Calculated properties

[r2SCAN+rVV10] Hg2TeO3 (space group Pma2, no. 28): mean Bader charge on mercury atoms = 0.60 e, mean Bader charge on tellurium atoms = 2.31 e, mean Bader charge on oxygen atoms = -1.17 e
[r2SCAN meta-GGA] Hf5CN4 (space group I4/m, no. 87): atomic volume = 11.8 Å^3/atom
[r2SCAN+U] KNaCoO3 (space group C2/c, no. 15): magnetization M = 0.00 Bohr magnetons per atom
[r2SCAN meta-GGA] TbPtSi (space group Pnma, no. 62): mean Bader charge on terbium atoms = 1.65 e, mean Bader charge on platinum atoms = -1.69 e, mean Bader charge on silicon atoms = 0.04 e